When Lu3O4I (space group P4/mmm) is calculated with r²SCAN, the net spin moment is 0.00 Bohr magnetons per atom.

When Cr2Ta4O13 (space group C2/m) is calculated with GGA-PBE, the net spin moment is 0.00 Bohr magnetons per atom.

We ran r²SCAN on orthorhombic radium lutetium oxide RaLu$_{2}$O$_{4}$ (space group Cmcm, No. 63) and found that its net spin moment is 0.00 Bohr magnetons per atom.

We ran r²SCAN on orthorhombic lithium nickel nitride LiNiN (space group Pmc2$_{1}$, No. 26) and found that its net spin moment is 0.00 Bohr magnetons per atom.

We ran r2SCAN+rVV10 on tetragonal rubidium copper fluoride RbCuF$_{3}$ (space group P4/mbm, No. 127) and found that its net spin moment is 0.00 Bohr magnetons per atom.

When hexagonal gadolinium zinc silicide GdZnSi (space group P6$_{3}$/mmc, No. 194) is calculated with r²SCAN, the net spin moment is 2.49 Bohr magnetons per atom.

We ran r²SCAN on orthorhombic europium rhodium hydride EuRh$_{5}$H$_{2}$ (space group Cmmm, No. 65) and found that its net spin moment is 0.68 Bohr magnetons per atom.

When monoclinic zinc beryllium oxide Zn$_{3}$Be$_{2}$O$_{5}$ (space group P2$_{1}$, No. 4) is calculated with GGA-PBE, the net spin moment is 0.00 Bohr magnetons per atom.

When CsNaPbO3 (space group C2/c) is calculated with r2SCAN+rVV10, the net spin moment is 0.00 Bohr magnetons per atom.

When orthorhombic NaFePO$_{4}$ (space group Pnma, No. 62) is calculated with r²SCAN, the net spin moment is 0.00 Bohr magnetons per atom.

When triclinic Si$_{2}$I$_{5}$ (space group P-1, No. 2) is calculated with r2SCAN+D4, the net spin moment is 0.00 Bohr magnetons per atom.

We ran r²SCAN on hexagonal intermetallic YNi$_{3}$Be$_{2}$ (space group P6/mmm, No. 191) and found that its net spin moment is 0.00 Bohr magnetons per atom.